crystal	symmetry	system	theory	remark	result	lab value
K$_{3}$WO$_{4}$F	P$\bar{4}$3m	-	HSEsol	doubtful	directionally averaged hole effective mass (harmonic mean) 5.401 m_e	-
alpha-Si3N4	P31c	-	GLLB-SC	-	average electron effective mass 0.43 m_e	Si3N4 (amorphous): electron mass = 0.5 m_e (film, approximate value)
Ca$_{6}$Cd$_{2}$N	Fm$\bar{3}$m	-0.5% biaxial strain in the (111) plane	PBEsol+D3(BJ)	-	DOS within ~0.2 eV of E$_{F}$ 0.837 states/eV per atom	-
wolframite-type InNbO$_{4}$	-	-1% biaxial strain in the (001) plane	DD-RSH-CAM	-	theoretical bandgap 5.89 eV	-
MnCdAl2	I4/mmm	-	MACE-MPA-0 (machine-learned potential)	not the ground state	mean atomic volume 16.6 Å³ per atom	-
HgSe	P6$_{3}$/mmc	-	r2SCAN	-	R at 589 nm 26.61 %; n at 589 nm 2.730; extinction coefficient at 589 nm 0.983; n at 193 nm 1.727; extinction coefficient at 193 nm 1.540	HgSe (F-43m): refractive index = 3.46 (at 589 nm)
GeSn$_{2}$	P$\bar{3}$m1	-	r2SCAN	-	crystallographic density D$_{x}$ 5.522 g cm⁻³; mean NN distance 2.669 angstrom; unit-cell parameter a 4.427 angstrom; c-axis length 21.98 angstrom; average of the 4 shortest interatomic distances from the Sn site 2.776 angstrom	-
Ga4Al3P2As5	R3m	-	HSE06	-	theoretical min. direct gap 1.798 eV	-
Sr2LuBiO6	C2/m	-0.8% biaxial strain in the (010) plane	PBEsol	-	mean atomic volume 14.4 Å³ per atom	-
Ti$_{3}$VCrN$_{5}$	R3m	+2% biaxial strain in the (0001) plane, other dimensions held	HSE06	doubtful	elastic strain energy 15.75 meV atom⁻¹; average in-plane stress (tensile positive) 13.13 GPa	-
Cd3MgZn2Se5Te	Cm	+0.75% shear strain between [100] and [010]	r2SCAN	-	directionally averaged hole effective mass (harmonic mean) 0.308 m_e; elastic strain energy 0.048 meV atom⁻¹; shear stress component 0.102 GPa	-
BaCaSnBiO6	F-43m	on the lattice of BaSrSnBiO6	r2SCAN	-	theoretical bandgap 0.00 eV	-